First-principles data

a-In–Ga–Zn–O with cation ratio In:Ga:Zn = 1:4:1, O atom (bonded to 3 Ga; 2.60 Å from the defect) at interstitial H (charge +1; as a hydroxyl; nearest metals Ga at 2.5 Å, Ga at 2.6 Å, Ga at 2.6 Å, Ga at 3.1 Å and Ga at 3.2 Å) / r2SCAN (remark: not checked against measurements; a learned potential made the glass; without the cell's charged background, about 0.2 eV higher per unit of positive charge; with the core hole its sign may differ) / initial-state oxygen 1s core-electron binding energy minus its mean value in the film without defects 0.92 eV / O 1s binding energy shift in the initial-state approximation, relative to the same atom without the defect 0.04 eV
amorphous Ga-Zn oxide (Ga:Zn = 1:5), O atom (bonded to 2 Ga and 2 Zn; 2.88 Å from the defect) at an O vacancy (charge 0; the missing O was bonded to 1 Ga and 2 Zn; nearest metals Zn at 1.6 Å, Zn at 1.6 Å, Ga at 1.6 Å, Zn at 3.2 Å and Zn at 3.4 Å) / r2SCAN (remark: not checked against measurements; a learned potential made the glass; with the core hole its sign may differ) / initial-state oxygen 1s core-electron binding energy minus its mean value in the film without defects 0.06 eV / O 1s binding energy shift in the initial-state approximation, relative to the same atom without the defect 0.02 eV
amorphous InGaZnO4 of low density (5.24 g/cm³), O atom (bonded to 3 In; 3.30 Å from the defect) at an O vacancy with one H 2.5 Å away (charge -1; as H on metal; the missing O was bonded to 1 In and 2 Zn; the metals nearest to the vacant site are Zn at 1.2 Å, In at 1.9 Å, Zn at 2.8 Å, Ga at 3.1 Å and Ga at 3.4 Å) / r2SCAN (remark: not checked against measurements; a learned potential made the glass; metals trap two of the electrons, and in HSE06 such forms are almost never as stable as charge +1; without the cell's charged background, about 0.2 eV higher per unit of positive charge; with the core hole its sign may differ) / initial-state oxygen 1s core-electron binding energy minus its mean value in the film without defects -0.40 eV / O 1s binding energy shift in the initial-state approximation, relative to the same atom without the defect -0.07 eV
a-InGaO (In:Ga = 1:1), O atom (bonded to 3 In and 1 Ga; 3.53 Å from the defect) at interstitial H (charge -1; as H on metal; nearest metals Ga at 1.5 Å, Ga at 2.6 Å, Ga at 2.9 Å, In at 2.9 Å and Ga at 3.0 Å) / r2SCAN (remark: not checked against measurements; a learned potential made the glass; usually not the lowest form at this charge; includes a lasting rearrangement of the glass; without the cell's charged background, about 0.2 eV higher per unit of positive charge; with the core hole its sign may differ) / initial-state oxygen 1s core-electron binding energy minus its mean value in the film without defects 0.05 eV / O 1s binding energy shift in the initial-state approximation, relative to the same atom without the defect 0.05 eV
a-InZnO (In:Zn = 1:3), O atom (bonded to 4 Zn; 3.81 Å from the defect) at an O vacancy (charge 0; the missing O was bonded to 1 In and 3 Zn; nearest metals In at 1.7 Å, Zn at 1.8 Å, Zn at 2.1 Å, Zn at 2.5 Å and In at 3.3 Å) / r2SCAN (remark: not checked against measurements; a learned potential made the glass; it may ionize in a larger cell; with the core hole its sign may differ) / initial-state oxygen 1s core-electron binding energy minus its mean value in the film without defects 0.26 eV / O 1s binding energy shift in the initial-state approximation, relative to the same atom without the defect 0.08 eV
a-InZnO (In:Zn = 1:2), O atom (bonded to 1 In and 3 Zn; 2.86 Å from the defect) at an O vacancy (charge 0; the missing O was bonded to 2 In and 2 Zn; nearest metals Zn at 1.5 Å, Zn at 1.6 Å, In at 2.3 Å, In at 2.6 Å and Zn at 2.9 Å) / r2SCAN (remark: not checked against measurements; a learned potential made the glass; with the core hole its sign may differ) / initial-state oxygen 1s core-electron binding energy minus its mean value in the film without defects -0.24 eV / O 1s binding energy shift in the initial-state approximation, relative to the same atom without the defect 0.05 eV
a-In–Ga–Zn–O with cation ratio In:Ga:Zn = 2:1:2, O atom (bonded to 2 In and 1 Zn; 3.12 Å from the defect) at an O vacancy with one H 3.5 Å away (charge -1; as H on metal; the missing O was bonded to 1 In, 1 Ga and 1 Zn; the metals nearest to the vacant site are Zn at 1.7 Å, In at 1.9 Å, In at 2.4 Å, Zn at 3.3 Å and In at 3.4 Å) / r2SCAN (remark: not checked against measurements; a learned potential made the glass; it may ionize in a larger cell; metals trap two of the electrons, and in HSE06 such forms are almost never as stable as charge +1; without the cell's charged background, about 0.2 eV higher per unit of positive charge; with the core hole its sign may differ) / initial-state oxygen 1s core-electron binding energy minus its mean value in the film without defects -0.67 eV / O 1s binding energy shift in the initial-state approximation, relative to the same atom without the defect -0.03 eV
a-InGaO (In:Ga = 2:1), O atom (bonded to 2 In and 1 Ga; 2.90 Å from the defect) at interstitial H (charge -1; as a hydroxyl; nearest metals In at 2.1 Å, In at 2.4 Å, In at 2.4 Å, In at 2.7 Å and In at 2.8 Å) / r2SCAN (remark: not checked against measurements; a learned potential made the glass; the structure isn't a minimum in HSE06; it may ionize in a larger cell; metals trap two of the electrons, and in HSE06 such forms are almost never as stable as charge +1; without the cell's charged background, about 0.2 eV higher per unit of positive charge; with the core hole its sign may differ) / initial-state oxygen 1s core-electron binding energy minus its mean value in the film without defects -0.24 eV / O 1s binding energy shift in the initial-state approximation, relative to the same atom without the defect 0.15 eV
amorphous Ga-Zn oxide (Ga:Zn = 1:1), O atom (bonded to 1 Ga and 2 Zn; to 2 Ga and 2 Zn without the defect; 1.96 Å from the defect) at an O vacancy (charge +2; the missing O was bonded to 4 Zn; nearest metals Zn at 1.8 Å, Zn at 2.1 Å, Zn at 2.4 Å, Zn at 2.5 Å and Ga at 3.0 Å) / r2SCAN (remark: not checked against measurements; a learned potential made the glass; without the cell's charged background, about 0.2 eV higher per unit of positive charge; with the core hole its sign may differ) / initial-state oxygen 1s core-electron binding energy minus its mean value in the film without defects -0.01 eV / O 1s binding energy shift in the initial-state approximation, relative to the same atom without the defect 0.02 eV
a-In–Ga–Zn–O with cation ratio In:Ga:Zn = 1:1:2, O atom (bonded to 1 In, 1 Ga and 1 Zn; 3.84 Å from the defect) at an O vacancy holding one H (charge -1; as H on metal; the missing O was bonded to 1 In, 1 Ga and 2 Zn; nearest metals In at 1.6 Å, Ga at 1.6 Å, Zn at 2.5 Å, Ga at 2.9 Å and Zn at 2.9 Å) / r2SCAN (remark: not checked against measurements; a learned potential made the glass; metals trap two of the electrons, and in HSE06 such forms are almost never as stable as charge +1; without the cell's charged background, about 0.2 eV higher per unit of positive charge; with the core hole its sign may differ) / initial-state oxygen 1s core-electron binding energy minus its mean value in the film without defects -0.25 eV / O 1s binding energy shift in the initial-state approximation, relative to the same atom without the defect 0.12 eV
a-GaZnO (Ga:Zn = 2:1), O atom (bonded to 3 Ga; 3.88 Å from the defect) at interstitial H (charge +1; as a hydroxyl; nearest metals Zn at 2.4 Å, Ga at 2.5 Å, Ga at 2.8 Å, Ga at 2.8 Å and Ga at 2.9 Å) / r2SCAN (remark: not checked against measurements; a learned potential made the glass; includes a lasting rearrangement of the glass; without the cell's charged background, about 0.2 eV higher per unit of positive charge; with the core hole its sign may differ) / initial-state oxygen 1s core-electron binding energy minus its mean value in the film without defects 0.49 eV / O 1s binding energy shift in the initial-state approximation, relative to the same atom without the defect 0.22 eV
a-InZnO (In:Zn = 2:1), O atom (bonded to 2 In and 2 Zn; 3.98 Å from the defect) at interstitial H (charge +1; as a hydroxyl; nearest metals Zn at 2.4 Å, Zn at 2.5 Å, Zn at 2.5 Å, In at 2.8 Å and Zn at 2.9 Å) / r2SCAN (remark: not checked against measurements; a learned potential made the glass; without the cell's charged background, about 0.2 eV higher per unit of positive charge; with the core hole its sign may differ) / initial-state oxygen 1s core-electron binding energy minus its mean value in the film without defects 0.42 eV / O 1s binding energy shift in the initial-state approximation, relative to the same atom without the defect 0.17 eV